bare ruthenium(0001), reaction Ru(tmm)(CO)3 → C7H5O3Ru* + H* (by C-H scission; Ru(tmm)(CO)3 = tricarbonyl(trimethylenemethane)ruthenium) at a full inhibitor layer of pentanenitrile (bound by BuCN → C5H8N* + ½ H2; 2.5 per nm²), less one molecule per cell,, surface cell area 1.57 nm² | r2SCAN+rVV10 (remark: not checked against measurements) | transition-state energy relative to the separated reactants: -2.87 eV | transition-state energy relative to the adsorbed state: 0.48 eV | change in transition-state energy on inhibition, inhibited minus uninhibited, most favourable site on each surface: 0.77 eV | ΔE_rxn (separated reactants → adsorbed products): -3.30 eV
amorphous Al₂O₃ surface bearing 7.2 OH groups per nm², reaction Mo(CO)6 → Mo(CO)5* + CO at a full inhibitor layer of iodoethane (bound by EtI + H* → C2H5* + HI; 4.5 per nm²), less one molecule per cell,, surface cell area 1.11 nm² | optB88-vdW//r2SCAN+rVV10 (remark: not checked against measurements; an unconfirmed saddle; one patch of a glass that a learned potential made; the slab has a lower form) | transition-state energy relative to the separated reactants: 0.58 eV | transition-state energy relative to the adsorbed state: 1.33 eV
amorphous Si3N4 with 4.3 NH2 and 4.3 NH per nm², reaction Ru(tmm)(CO)3 → Ru(tmm)(CO)2* + CO (Ru(tmm)(CO)3 = tricarbonyl(trimethylenemethane)ruthenium) at a full inhibitor layer of butylamine (bound by BuNH2 → C4H11N*; 1.7 per nm²), less one molecule per cell,, 1.16 nm² cell | optB88-vdW//r2SCAN+rVV10 (remark: not checked against measurements; a lower path may exist; an unconfirmed saddle; its edge-sharing tetrahedra may be unusually reactive; one patch of a glass that a learned potential made; other bonds change too; the slab has a lower form; the top may be a constrained point on the way into the layer) | transition-state energy relative to the separated reactants: 0.61 eV | transition-state energy relative to the adsorbed state: 1.51 eV | change in transition-state energy on inhibition, inhibited minus uninhibited, most favourable site on each surface: -0.10 eV
bare tungsten(110), reaction HfCp(OMe)3 → C8H13HfO3* + H* (by C-H scission; HfCp(OMe)3 = (cyclopentadienyl)trimethoxohafnium) at a full inhibitor layer of butanethiol (bound by BuSH → C4H9* + S* + ½ H2; 2.7 per nm²), less one molecule per cell,, surface cell area 1.48 nm² | rev-vdW-DF2//r2SCAN+rVV10 (remark: not checked against measurements) | transition-state energy relative to the separated reactants: -0.80 eV | change in transition-state energy on inhibition, inhibited minus uninhibited, most favourable site on each surface: 1.87 eV | ΔE_rxn (separated reactants → adsorbed products): -2.19 eV
amorphous SiO2 with 4.1 OH per nm², reaction O-H* + Hf(OtBu)4 → O-Hf(OtBu)3* + tBuOH (Hf(OtBu)4 = tetrakis(tert-butoxo)hafnium) at a full inhibitor layer of acetic acid (bound by AcOH + OH* → C2H3O2* + H2O; 3.4 per nm²), 1.45 nm² cell | HSE06-D3(BJ)//r2SCAN+rVV10 (remark: not checked against measurements; an unconfirmed saddle; one patch of a glass that a learned potential made; the slab has a lower form) | transition-state energy relative to the separated reactants: -0.20 eV | transition-state energy relative to the adsorbed state: 0.98 eV
bare TiN(100), reaction [C4H10O3P]* + Ru(dmbd)(CO)3 → [C4H10O3P]Ru(dmbd)(CO)2* + CO (Ru(dmbd)(CO)3 = tricarbonyl(2,3-dimethylbutadiene)ruthenium) at a full inhibitor layer of butylphosphonic acid (bound by BuPO3H2 → PC4H10O3* + ½ H2; 5.6 per nm²), 1.78 nm² cell | rev-vdW-DF2//r2SCAN+rVV10 (remark: not checked against measurements; from a constrained structure, not a true saddle) | transition-state energy relative to the separated reactants: 7.32 eV | transition-state energy relative to the adsorbed state: 7.71 eV
amorphous HfO₂ surface bearing 6.7 OH groups per nm², reaction O-H* + Hf(MeCp)2Me2 → O-Hf(MeCp)2Me* + CH4 (Hf(MeCp)2Me2 = dimethylbis(methylcyclopentadienyl)hafnium) at a full inhibitor layer of bis(dimethylamino)dimethylsilane (bound by SiMe2(NMe2)2 + H* → SiC4H12N* + C2H7N; 1.7 per nm²), less one molecule per cell,, surface cell area 1.19 nm² | rev-vdW-DF2//r2SCAN+rVV10 (remark: not checked against measurements; one patch of a glass that a learned potential made) | transition-state energy relative to the separated reactants: -0.09 eV | transition-state energy relative to the adsorbed state: 1.06 eV | change in transition-state energy on inhibition, inhibited minus uninhibited, most favourable site on each surface: 0.19 eV | ΔE_rxn (separated reactants → adsorbed products): -2.00 eV | overall reaction energy, separated reactants to separated products: -1.76 eV
bare molybdenum(110), reaction HfCp2Cl2 → C10H9Cl2Hf* + H* (by C-H scission; HfCp2Cl2 = dichlorobis(cyclopentadienyl)hafnium), surface cell area 1.12 nm² | r2SCAN+rVV10 (remark: this method missed its lab check on barriers; from a constrained structure, not a true saddle) | transition-state energy relative to the separated reactants: -2.63 eV